Computed values

r2SCAN+rVV10 predicts that monoclinic BaBi2 [C2/m, no. 12] has a resistivity × MFP, worst axis of 99.8 ×10⁻¹⁶ Ω m². r2SCAN meta-GGA gives tetragonal OPdSc2Zr [P4/mmm, no. 123] a resistivity × MFP, worst axis of 13.2 ×10⁻¹⁶ Ω m². r2SCAN meta-GGA predicts that Sr3CaZn8 [R3m] has a resistivity × MFP, worst axis of 13.2 ×10⁻¹⁶ Ω m². r2SCAN meta-GGA gives orthorhombic BaMg4Si2 [Cmmm, no. 65] a resistivity × MFP, worst axis of 29.6 ×10⁻¹⁶ Ω m². r2SCAN meta-GGA predicts that Y3CoNi8 [R-3m] has a resistivity × MFP, worst axis of 22.5 ×10⁻¹⁶ Ω m² and a degree of spin polarization of the current of 28 %. r2SCAN meta-GGA gives Nb4AlC2 [Cmcm] a resistivity × MFP, worst axis of 30.7 ×10⁻¹⁶ Ω m². r2SCAN meta-GGA gives rhombohedral Ag3STe [R-3, no. 148] a resistivity × MFP, worst axis of 41.4 ×10⁻¹⁶ Ω m². r2SCAN meta-GGA gives tetragonal AlMn3Pt12 [P4/mmm, no. 123] a resistivity × MFP, worst axis of 12.3 ×10⁻¹⁶ Ω m² and a degree of spin polarization of the current of 12 %. r2SCAN meta-GGA predicts that Ca4Ni2Ga3 [C2/m] has a resistivity × MFP, worst axis of 31.4 ×10⁻¹⁶ Ω m². r2SCAN meta-GGA predicts that orthorhombic Al2Sr2Zn [Immm, no. 71] has a resistivity × MFP, worst axis of 51.1 ×10⁻¹⁶ Ω m². r2SCAN meta-GGA gives orthorhombic GePdRh [Pnma, no. 62] a resistivity × MFP, worst axis of 28.7 ×10⁻¹⁶ Ω m². r2SCAN meta-GGA gives tetragonal LaPRh2Sn [P4/nmm, no. 129] a resistivity × MFP, worst axis of 23.6 ×10⁻¹⁶ Ω m². r2SCAN+rVV10 gives LaZnBi2 [I4/mmm] a resistivity × MFP, worst axis of 105 ×10⁻¹⁶ Ω m². r2SCAN meta-GGA predicts that CrB-type BMo has a resistivity × MFP, worst axis of 9.27 ×10⁻¹⁶ Ω m². r2SCAN meta-GGA gives tetragonal FeRh2Sc [P4/mmm, no. 123] a resistivity × MFP, worst axis of 25.5 ×10⁻¹⁶ Ω m². r2SCAN meta-GGA predicts that triclinic BNi2 [P-1, no. 2] has a resistivity × MFP, worst axis of 15.4 ×10⁻¹⁶ Ω m². r2SCAN meta-GGA gives orthorhombic CoCuNiS4 [Imma, no. 74] a resistivity × MFP, worst axis of 48.4 ×10⁻¹⁶ Ω m². r2SCAN meta-GGA gives Pd8Ge2Bi [C2/m] a resistivity × MFP, worst axis of 17.5 ×10⁻¹⁶ Ω m². r2SCAN meta-GGA predicts that tetragonal AuOTiZr2 [P4/mmm, no. 123] has a resistivity × MFP, worst axis of 32.5 ×10⁻¹⁶ Ω m². r2SCAN meta-GGA gives monoclinic Mg4Pd2Sn3 [C2/m, no. 12] a resistivity × MFP, worst axis of 16.5 ×10⁻¹⁶ Ω m². r2SCAN meta-GGA gives Ca2Ir4AlGe3 [P-4m2] a resistivity × MFP, worst axis of 30.5 ×10⁻¹⁶ Ω m². r2SCAN meta-GGA gives tetragonal Co2EuP2 [I4/mmm, no. 139] a resistivity × MFP, worst axis of 17.6 ×10⁻¹⁶ Ω m² and a degree of spin polarization of the current of 4 %. r2SCAN meta-GGA gives Ca6Pd5 [Immm] a resistivity × MFP, worst axis of 25.7 ×10⁻¹⁶ Ω m². r2SCAN+rVV10 predicts that tetragonal Cu3La4Sb8 [P-4m2, no. 115] has a resistivity × MFP, worst axis of 229 ×10⁻¹⁶ Ω m².